Computed values

## cobalt-containing Σ = 3 (112)[1-10] symmetrical tilt boundary in face-centred cubic Rh, with 1.41 solute atoms per square nanometre
DFT (PBEsol) results
remark: the same calculation in r2SCAN missed its lab check
segregation energy at the most stable site, relative to the most stable site in bulk Rh (negative = bound): -0.16 eV

## Ti diffusion along the coincidence interface of Rh(111) with Ti-terminated TiN(111), matched at 16:13 surface cells, rotated by 13.9°, TiN strained by -0.4% and -0.4%
r2SCAN meta-GGA results
remark: this method missed its lab check; an idealized interface; metastable, as the host can rebuild around the defect
ΔE_seg (reference: most stable solute site in bulk Rh, negative = segregation favored): 0.18 eV